DFT results

formula, space group, method, remark, enthalpy of mixing ΔH_mix with respect to pure Im3̄m molybdenum and Im3̄m niobium [meV/atom]
cubic NbMo₃, Fm3̄m, r²SCAN, doubtful: it includes the strain energy of another functional's geometry, -90.65
cubic NbMo, Pm3̄m, RPBE, doubtful: it includes the strain energy of another functional's geometry, -120.2